r2SCAN+rVV10 gives C6H4Br2 (P2_1/c) a nearest neighbours (C–H) of 1.08 Å, a nearest neighbours (C–C) of 1.39 Å and a nearest neighbours (C–Br) of 1.90 Å. DFT (r2SCAN) gives ScRhIrGa (Pmmm) a nearest neighbours (Ir–Ga) of 2.68 Å and a nearest neighbours (Sc–Rh) of 2.68 Å. DFT (r2SCAN) gives Rh3Nb2Ti (Cmmm) a nearest neighbours (Ti–Rh) of 2.62 Å and a nearest neighbours (Nb–Rh) of 2.66 Å. DFT (r2SCAN) gives CaBa2Si2O6 (R-3m) a nearest neighbours (Si–O) of 1.63 Å, a nearest neighbours (Ca–O) of 2.28 Å and a nearest neighbours (Ba–O) of 2.95 Å. r2SCAN+rVV10 predicts that Bi2In6Ni (P-62m) has a nearest neighbours (Ni–In) of 2.76 Å and a nearest neighbours (In–Bi) of 3.14 Å. DFT (r2SCAN) predicts that Hf2C (Pnma) has a nearest neighbours (Hf–C) of 2.26 Å. DFT (r2SCAN) gives SnGdLi (P6_3mc) a nearest neighbours (Li–Sn) of 2.72 Å and a nearest neighbours (Li–Gd) of 3.14 Å. DFT (r2SCAN) gives CaNa6O4 (P6_3mc) a nearest neighbours (Ca–O) of 2.15 Å and a nearest neighbours (Na–O) of 2.24 Å. DFT (r2SCAN) gives Ti6CP2 (C2/m) a nearest neighbours (Ti–C) of 2.10 Å and a nearest neighbours (Ti–P) of 2.49 Å. DFT (r2SCAN) predicts that ZrLiP (I4/mmm) has a nearest neighbours (Li–Li) of 2.59 Å, a nearest neighbours (Li–P) of 2.61 Å and a nearest neighbours (Zr–P) of 2.68 Å. DFT (r2SCAN) gives Mo3VTa2 (P4/mmm) a nearest neighbours (V–Mo) of 2.69 Å and a nearest neighbours (Ta–Mo) of 2.76 Å. DFT (r2SCAN) gives Al2PdNi9 (P4/mmm) a nearest neighbours (Ni–Al) of 2.49 Å, a nearest neighbours (Ni–Ni) of 2.49 Å and a nearest neighbours (Ni–Pd) of 2.52 Å.